Calculated properties

Calculations on Mo4C3 in R3m with SevenNet-0 (machine-learned potential) yield an average volume per atom of 11.5 Å^3/atom.
With PBEsol, we obtain for Cu3Zr4 in I4/mmm an average volume per atom of 17.6 Å^3/atom.